ZnBe2Te3 [#9], (010) face | r2SCAN | VBM depth below vacuum 5.44 eV
Pb2CdTeO6 [#15], (100) face | r2SCAN+rVV10 | VBM depth below vacuum 5.56 eV
LiBiS2 [#166], (10-14) face | r2SCAN | VBM depth below vacuum 5.00 eV
GeAs2Se4 [#166], (0001) face | r2SCAN+rVV10 | VBM depth below vacuum 5.37 eV
Na2Sn2Se3 [#14], (100) face | r2SCAN+rVV10 | VBM depth below vacuum 4.36 eV
reidite (ZrSiO4), (001) face | r2SCAN | VBM depth below vacuum 7.71 eV
scheelite SrWO4 [I41/a], (001) surface | r2SCAN+rVV10 | VBM depth below vacuum 7.49 eV
stannite Cu2CdSnS4, (001) face | r2SCAN+rVV10 | VBM depth below vacuum 5.16 eV
CaMgGeO4 olivine, (100) face | r2SCAN | VBM depth below vacuum 4.06 eV
Hg3TeSe2 [#9], (010) face | r2SCAN | VBM depth below vacuum 5.30 eV
cubic CaTa2O6, (111) face | r2SCAN | VBM depth below vacuum 7.19 eV
LiNb2O5 [Cmcm], (023) surface | r2SCAN | VBM depth below vacuum 3.36 eV
NaGaP [#12], (001) face | r2SCAN+rVV10 | VBM depth below vacuum 2.07 eV
Y3AlO6 [#36], (110) face | r2SCAN | VBM depth below vacuum 5.36 eV
CaZn2Sb2 [#164], (0001) face | r2SCAN | VBM depth below vacuum 4.53 eV
InAsSe3 [#36], (010) face | r2SCAN+rVV10 | VBM depth below vacuum 5.69 eV
Ba3NiTa2O9 [P-3m1], (01-12) surface | r2SCAN | VBM depth below vacuum 5.19 eV
MnV2O5 [Cmcm], (010) surface | r2SCAN+U | VBM depth below vacuum 6.18 eV
Li2BaSiS4 [#121], (100) face | r2SCAN | VBM depth below vacuum 6.28 eV
N-Nb2O5 [C2/m], (001) surface | r2SCAN | VBM depth below vacuum 6.34 eV; vs experiment: Nb2O5 (phase not stated): ionisation energy 7.79 eV
Mn2VO5 [C2/c], (100) surface | r2SCAN+rVV10 | VBM depth below vacuum 5.50 eV
Cs3SnTe3 [#15], (111) face | r2SCAN+rVV10 | VBM depth below vacuum 3.84 eV
BaBi2O6 [#162], (0001) face | r2SCAN | VBM depth below vacuum 5.19 eV
Li2SrCoO4 [#121], (001) face | r2SCAN | VBM depth below vacuum 4.47 eV
Zn2AlO2N [#44], (010) face | r2SCAN | VBM depth below vacuum 5.17 eV
hexagonal YGaO3 [P63cm], (11-20) surface | r2SCAN+rVV10 | VBM depth below vacuum 6.13 eV
Ba2BiInS5 [Cmc21], (010) surface | r2SCAN+rVV10 | VBM depth below vacuum 5.79 eV
Cu2SnSeS2 [#36], (100) face | r2SCAN | VBM depth below vacuum 4.93 eV
SrLaZnRuO6 [#7], (010) face | r2SCAN | VBM depth below vacuum 5.21 eV
MgVO3 [#63], (111) face | r2SCAN | VBM depth below vacuum 4.45 eV
spinel Zn2SnO4 [Fd-3m], (110) surface | r2SCAN | VBM depth below vacuum 6.38 eV; vs experiment: Zn2SnO4 (Fd-3m): ionisation energy 7.94 eV
Rb2TeSe4 [#12], (110) face | r2SCAN+rVV10 | VBM depth below vacuum 3.81 eV